α-Al2O3 (space group R-3c), Hf on Al's site next to Zn on Al's site, charge +1, spin 1/2, about C1 symmetry, nucleus: O with 3 Al at 1.84 to 1.94 Å and 1 Zn at 1.91 Å, 3.08 Å from the atom with the most spin
functional: HSE06
remark: HSE06, which gave the structure, may spread the hole too far
isotropic ¹⁷O hyperfine coupling a: -4.32 MHz
axial ¹⁷O hyperfine coupling b (A∥ = a + 2b): -10.2 MHz
quadrupole coupling eQVzz/h of ¹⁷O: 2.30 MHz
field-gradient asymmetry η: 0.73
net spin on the atom (in its Voronoi cell): 0.057 electrons
net s spin on the atom (in its PAW sphere): 0.001 electrons

cubic Y2O3 (space group Ia-3), Hf on Y's site next to N on O's site, charge +1, spin 1/2, on the Y site with 6 O at a mean 2.28 Å, about C1 symmetry, nucleus: O with 4 Y at 2.21 to 2.34 Å, 4.66 Å from the atom with the most spin
functional: r2SCAN on HSE06 geometries
remark: in a test radical the isotropic part was over 25% off the all-electron value
isotropic ¹⁷O hyperfine coupling a: -5.80 MHz
axial ¹⁷O hyperfine coupling b (A∥ = a + 2b): -2.74 MHz

monoclinic HfO2 (space group P21/c), Sn_Hf–La_Hf center, charge 0, spin 1/2, about C1 symmetry, nucleus: O with 1 Sn at 2.00 Å, 1 Hf at 2.09 Å, 1 O at 2.14 Å and 1 La at 2.41 Å, 2.14 Å from the atom with the most spin
functional: PBEsol on HSE06 geometries
isotropic ¹⁷O hyperfine coupling a: -35.9 MHz
axial ¹⁷O hyperfine coupling b (A∥ = a + 2b): -56.3 MHz
quadrupole coupling eQVzz/h of ¹⁷O: 5.52 MHz
net spin on the atom (in its Voronoi cell): 0.353 electrons

rutile GeO2 (space group P42/mnm), N on O's site next to a vacancy of O, charge 0, spin 1/2, about C2v symmetry, nucleus: O with 3 Ge at 1.87 to 1.93 Å, 1.87 Å from the atom with the most spin, mean of 4 alike
functional: PBEsol on HSE06 geometries
remark: this charge is never the stable one
isotropic ¹⁷O hyperfine coupling a: -41.3 MHz
axial ¹⁷O hyperfine coupling b (A∥ = a + 2b): -4.90 MHz
quadrupole coupling eQVzz/h of ¹⁷O: 7.47 MHz
net spin on the atom (in its Voronoi cell): 0.038 electrons

monoclinic ZrO2 (space group P21/c), Mg on Zr's site next to Ti on Zr's site, charge -1, spin 1/2, about C1 symmetry, nucleus: O with 1 Mg at 2.17 Å and 2 Zr at 2.21 to 2.26 Å, with the most spin
functional: HSE06
remark: this charge is never the stable one
isotropic ¹⁷O hyperfine coupling a: -44.1 MHz
axial ¹⁷O hyperfine coupling b (A∥ = a + 2b): -127 MHz
quadrupole coupling eQVzz/h of ¹⁷O: -15.0 MHz
field-gradient asymmetry η: 0.08
net spin on the atom (in its Voronoi cell): 0.868 electrons
net s spin on the atom (in its PAW sphere): 0.012 electrons

β-Ga2O3 (space group C2/m), Li on Ga's site next to N on O's site, charge 0, spin 1/2, on the O site with 3 Ga at a mean 1.91 Å and the Ga site with 6 O at a mean 2.00 Å, about C1 symmetry, nucleus: O with 3 Ga at 1.83 to 1.99 Å, 2.63 Å from the atom with the most spin
functional: r2SCAN on HSE06 geometries
remark: in a test radical the isotropic part was over 25% off the all-electron value
isotropic ¹⁷O hyperfine coupling a: -7.83 MHz
axial ¹⁷O hyperfine coupling b (A∥ = a + 2b): -4.42 MHz

alpha-quartz SiO2 (space group P3221), As on Si's site next to Zr on Si's site, charge 0, spin 1/2, about C1 symmetry, nucleus: O with 2 Si at 1.62 to 1.63 Å, 4.22 Å from the atom with the most spin
functional: DD-PBE0 on HSE06 geometries
remark: this charge is never the stable one
isotropic ¹⁷O hyperfine coupling a: -3.98 MHz
axial ¹⁷O hyperfine coupling b (A∥ = a + 2b): -2.39 MHz
quadrupole coupling eQVzz/h of ¹⁷O: -5.23 MHz
net spin on the atom (in its Voronoi cell): 0.012 electrons

hafnon (HfSiO4), P_Si–B_Si center, charge -1, spin 1/2, about C1 symmetry, nucleus: O with 1 P at 1.68 Å and 2 Hf at 2.11 to 2.14 Å, 1.68 Å from the atom with the most spin
functional: PBEsol on HSE06 geometries
remark: this charge is never the stable one
isotropic ¹⁷O hyperfine coupling a: -136 MHz
axial ¹⁷O hyperfine coupling b (A∥ = a + 2b): -24.0 MHz
quadrupole coupling eQVzz/h of ¹⁷O: -4.07 MHz
net spin on the atom (in its Voronoi cell): 0.159 electrons

cubic In2O3, F_i–Mg_In center, charge -1, spin 1/2, on the In site with 6 O at a mean 2.18 Å, about C1 symmetry, nucleus: O with 3 In at 2.12 to 2.18 Å and 1 Mg at 2.19 Å, 2.61 Å from the atom with the most spin
functional: DD-PBE0 on HSE06 geometries
remark: a lower, rearranged state exists
isotropic ¹⁷O hyperfine coupling a: -17.7 MHz
axial ¹⁷O hyperfine coupling b (A∥ = a + 2b): -11.9 MHz
quadrupole coupling eQVzz/h of ¹⁷O: 1.72 MHz
net spin on the atom (in its Voronoi cell): 0.068 electrons

anatase TiO2 (space group I41/amd), Ni_Ti, charge -2, spin 1, about D2d symmetry, nucleus: O with 2 Ti at 1.86 to 1.87 Å and 1 Ni at 2.09 Å, 2.09 Å from the atom with the most spin, mean of 2 alike
functional: DD-PBE0 on HSE06 geometries
isotropic ¹⁷O hyperfine coupling a: -18.3 MHz
axial ¹⁷O hyperfine coupling b (A∥ = a + 2b): -4.92 MHz
quadrupole coupling eQVzz/h of ¹⁷O: 1.51 MHz
net spin on the atom (in its Voronoi cell): 0.050 electrons

tetragonal SrTiO3 (space group I4/mcm), Co on Ti's site, charge -1, spin 2, about C1 symmetry, nucleus: O with 1 Ti at 1.87 Å, 1 Co at 2.01 Å and 4 Sr at 2.68 to 2.80 Å, 2.01 Å from the atom with the most spin, mean of 4 alike
functional: DD-PBE0 on HSE06 geometries
remark: the ground state is unsure; some of the distortion may be the host's own
isotropic ¹⁷O hyperfine coupling a: -15.5 MHz
axial ¹⁷O hyperfine coupling b (A∥ = a + 2b): -3.24 MHz
quadrupole coupling eQVzz/h of ¹⁷O: -1.72 MHz
net spin on the atom (in its Voronoi cell): 0.085 electrons

HfZrO4 (space group Pc), Zn_Hf, polar orthorhombic phase, Hf and Zr in alternate (001) planes, charge -1, spin 1/2, about C1 symmetry, nucleus: O with 2 Hf at 2.02 to 2.22 Å and 1 Zr at 2.17 Å, 2.59 Å from the atom with the most spin
functional: r2SCAN on HSE06 geometries
remark: this charge is never the stable one; in a test radical the isotropic part was over 25% off the all-electron value
isotropic ¹⁷O hyperfine coupling a: -18.5 MHz
axial ¹⁷O hyperfine coupling b (A∥ = a + 2b): -16.1 MHz

rutile SnO2 (space group P42/mnm), Ca on Sn's site, charge 0, spin 1, about C2v symmetry, nucleus: O with 2 Sn at 2.13 to 2.14 Å and 1 Ca at 2.38 Å, with the most spin, mean of 2 alike
functional: HSE06
isotropic ¹⁷O hyperfine coupling a: -24.8 MHz
axial ¹⁷O hyperfine coupling b (A∥ = a + 2b): -65.9 MHz
quadrupole coupling eQVzz/h of ¹⁷O: -14.3 MHz
field-gradient asymmetry η: 0.53
net spin on the atom (in its Voronoi cell): 0.906 electrons
net s spin on the atom (in its PAW sphere): 0.013 electrons

MgO, Rh_Mg, charge +2, spin 1/2, about D4h symmetry, nucleus: O with 1 Rh at 2.04 Å and 5 Mg at 2.13 to 2.22 Å, 2.04 Å from the atom with the most spin, mean of 2 alike
functional: DD-PBE0 on HSE06 geometries
isotropic ¹⁷O hyperfine coupling a: -0.43 MHz
axial ¹⁷O hyperfine coupling b (A∥ = a + 2b): 1.23 MHz
quadrupole coupling eQVzz/h of ¹⁷O: -6.11 MHz
net spin on the atom (in its Voronoi cell): -0.013 electrons

hexagonal La2O3, Fe_La, charge +1, spin 3, about Cs symmetry, nucleus: O with 5 La at 2.68 to 2.80 Å and 4 O at 2.97 to 3.02 Å, 3.31 Å from the atom with the most spin
functional: HSE06
isotropic ¹⁷O hyperfine coupling a: -6.71 MHz
axial ¹⁷O hyperfine coupling b (A∥ = a + 2b): -21.0 MHz
quadrupole coupling eQVzz/h of ¹⁷O: -15.8 MHz
field-gradient asymmetry η: 0.01
net spin on the atom (in its Voronoi cell): 0.879 electrons
net s spin on the atom (in its PAW sphere): 0.012 electrons